Computed values

compound & symmetry & method & remark & CBM effective mass [m0] \\
\hline
monoclinic SnGeSi$_{4}$ & Cm & HSE06 & doubtful & 0.25 \\
rhombohedral CdHfN$_{2}$ & R$\bar{3}$m & LDA & doubtful & 0.24 \\
tetragonal In$_{2}$GaAsSb$_{2}$ & P$\bar{4}$m2 & HSE06 & doubtful: the gap is so narrow that the bands may be inverted & 0.02 \\
orthorhombic BaMgLa$_{2}$O$_{5}$ & Immm & OFR2 & - & 0.83 \\
NaCd2InS4 & I-42m & HLE16 & - & 0.35 \\
rhombohedral Cd$_{2}$Be$_{4}$S$_{5}$Se & R3m & PBEsol & - & 0.33 \\
rhombohedral CsSbSTe & R3m & r2SCAN & - & 0.19 \\
tetragonal K$_{2}$SF$_{4}$Cl$_{2}$ & I4/m & PBEsol & doubtful & 1.33 \\